Simulation summary

We ran PBE on TiGeO4 (#65) (under an applied pressure of 2.5 GPa) and found that its cell volume per atom is 10.2 Å^3/atom.
We ran PBE on PtPdSi (#216) (-1.5% [001] uniaxial strain) and found that its minimum optical phonon frequency ω_min at the Γ point (imaginary modes negative) is 163.0 cm-1.